When a Ge substitutional on C (site 1 of 3) in C5 Zr6 (space group C2/m) (substituted fraction x = 1/15) is calculated with DFT-HSE06, the density of states N(E) averaged over approximately EF ± 0.4 eV is 0.221 states/eV per atom.
We ran DFT-r2SCAN on a Ru substitutional on Ti in cubic titanium(IV) carbide (substituted fraction x = 1/16) and found that its unit cell dimension a is 4.322 Å, its average of the 6 shortest interatomic distances from the doping site is 2.180 Å and its ΔV_atom/V_atom is -0.402 %.